Computed values

Cr₆Co₆B (Fd3̄m, cubic)
functional: DFT-PBE
unit cell dimension a: 10.38 angstrom